DFT results

When a germanium–hafnium defect pair (Ge_Al–Hf_Al) in wurtzite AlN (charge +1, spin 1/2, about C1 symmetry, nucleus: Al with 4 N at 1.88 to 1.90 Å, 5.3 Å from the atom with the most spin) is calculated with DFT-HSE06 (remark: this charge is never the stable one; the isotropic part lacks core polarization), the principal ²⁷Al hyperfine value (smallest in size) is 16.3 MHz, the principal ²⁷Al hyperfine value (middle in size) is 16.4 MHz and the principal ²⁷Al hyperfine value (largest in size) is 19.2 MHz.
When Cl on O's site next to Si on Al's site in α-Al2O3 in R-3c (charge -1, spin 1/2, about C1 symmetry, nucleus: Al with 6 O at 1.87 to 2.21 Å, 2.48 Å from the atom with the most spin) is calculated with DFT-HSE06 (remark: the isotropic part lacks core polarization), the principal ²⁷Al hyperfine value (smallest in size) is 90.6 MHz, the principal ²⁷Al hyperfine value (middle in size) is 90.7 MHz and the principal ²⁷Al hyperfine value (largest in size) is 108 MHz.